Calculated properties

At the r²SCAN+rVV10 level, the reaction O-AlMe2* + AcOH → O-AlMe(OAc)* + CH4 (co-reactant's ligand exchange; following O-H* + AlMe3 → O-AlMe2* + CH4; the grafted Al is bonded to one O and one OH of the surface) on (101) surface of α-cristobalite SiO2 with 4.9 Q³ silanols per nm² (1.63 nm² supercell) shows a saddle-point distance R(H···C) of the bond formed in the reaction of 1.45 Å, a saddle-point distance R(Al···O) of the bond formed in the reaction of 1.87 Å, a TS bond length of the scissile O-H bond of 1.19 Å, a TS bond length of the scissile Al-C bond of 2.08 Å and a lower bound on the imaginary frequency of the transition state of 819 cm^-1.